Formula, System, Method, Remark, Change in electron Schottky barrier height on polarization reversal (P away from minus toward the electrode) [eV]
short-circuited Mo(110)/Hf0.5Zr0.5O2(001)/Mo(110) capacitor with a polar Pca2_1 film, "8 cation planes thick, ordered alloy, bcc Mo strained to fit the film, abrupt single-domain model, polarization counted from cubic fluorite, with Nb in place of the metal of the electrode's first plane at its top interface, at the top electrode", RPBE on r2SCAN+rVV10 geometries, the same calculation in r2SCAN+rVV10 missed its lab check; includes any change in the interface's bonding, -0.15